DFT results

compound & symmetry & case & theory & result & experimental value \\
\hline
Ba7VO16 & #8 & - & PBE0 & calculated minimum direct band gap 3.91 eV; theoretical density 5.32 g/cm^3; formation energy with respect to competing phases 231 meV atom⁻¹ & - \\
KAuBr3 & Pm-3m & - & r²SCAN & enthalpy of formation -0.91 eV per atom & - \\
Fe5Co2 & R-3m & (10-17) surface & r²SCAN & surface energy 2.68 J m-2 & - \\
BiMg2O6As(110) slab & #63 & - & r2SCAN+rVV10 & surface energy 1.07 J m-2 & - \\
Ga2BaAs2 & #14 & - & r²SCAN & enthalpy of formation -0.81 eV per atom & - \\
TiVGaC & P63mc & neutral Ga vacancy, Ga-rich & r²SCAN & ΔE_f 2.73 eV & - \\
diopside (calcium magnesium metasilicate) & #15 & (110) face & HSE06, as a correction to r2SCAN & HSE06 electron affinity 1.54 eV; ionization energy of the lowest-energy surface (HSE06) 8.50 eV & - \\
RhCoV6 & #200 & - & r²SCAN & volume per atom 12.9 Å³ per atom & - \\
Ta3YN6 & #11 & start: r²SCAN & GW (G₀W₀@r2SCAN) & calculated band-gap energy 1.26 eV & - \\
InSiSe3 & #148 & - & HSE06+D3 & volume per atom 23.6 Å³ per atom & - \\
HgCs & #2 & - & r2SCAN+rVV10 & theoretical density 6.07 g/cm^3; formation energy with respect to competing phases -23 meV atom⁻¹; energy of cohesion 1.00 eV per atom; DOS(E_F) 0.76 per eV per atom & density 5.91 g/cm³ (KHg type, triclinic) \\
MgLi2SiSe4(010) slab & #31 & - & r²SCAN & ionization potential (IP) 5.88 eV & - \\